Simulation summary

Within ωB97X-D3(BJ), TaH(CH$_3$O)$_4$ + H$_2$ → TaH$_2$(CH$_3$O)$_3$ + CH$_3$OH (gas-phase protonolysis) is found to have a bond length r(Ta–O) (reactant 1, reacting bond) of 1.91 angstrom, a Mayer's bond order for the reacting tantalum-oxygen bond in the first-listed reactant of 1.06, a Hirshfeld partial charge on the Ta atom of the first reactant of 0.78 e, a length of the H-H bond of the second reactant that undergoes reaction of 0.76 angstrom and a Mayer bond index of the reacting H–H bond of the second reactant of 1.00.